First-principles data

YInSc2Al2N6 in Cm
functional: SCAN+rVV10
remark: doubtful: it includes the strain energy of another functional's geometry
energy of mixing ΔE_mix (reference states: YScAlN3 and InScAlN3, both in space group C2/m): -0.520 meV per atom

Mo2AlC in R-3m
functional: PBEsol+DMFT
largest persistent d-electron local moment in the paramagnet: 0.196 μB
instantaneous d-shell moment (maximum over sites): 1.747 μB
QP mass enhancement: 1.124

CsIn4I5 in I4/m
functional: r2SCAN
hole eff. mass (directional harmonic avg.): 0.679 m0

Zr3CoNi2Ga3 in P-62m
functional: r2SCAN
DOS within ~0.2 eV of EF: 0.608 states/eV per atom

Ca6Te2Se3 in C2/m
functional: LDA
remark: doubtful: it includes the strain energy of another functional's geometry
ΔHf: -1.68 eV atom⁻¹

Rb3CrO3F3 in R3, in the Rb3MoO3F3 lattice
functional: r2SCAN
theoretical band gap: 2.75 eV

LaAlO3 (lanthanum aluminate) in Imma
functional: HSE06
theoretical smallest direct gap: 5.285 eV
experiment: LaAlO3 (perovskite, R-3c): band gap 5.6 eV

HgAl2Se2Te2 in C2
functional: HSE06
atomic volume: 29.6 A^3/atom

Y3LuCo4 in Cm, pressure: 2.5 GPa
functional: r2SCAN
lowest optical phonon frequency at Γ (imaginary shown as negative): 84.99 cm⁻¹

Na2Ga2STe3 in P3m1
functional: r2SCAN+D3(BJ)
lowest optical phonon frequency at Γ (imaginary shown as negative): -43.08 cm⁻¹

Y2GaSi2 in P4/mbm
functional: r2SCAN
atomic volume: 20.6 A^3/atom

TiSi3C4 in P3m1
functional: PET-MAD-S 1.6 (machine-learned potential)
remark: without LO-TO splitting
highest-frequency Γ mode without LO–TO splitting: 889 cm⁻¹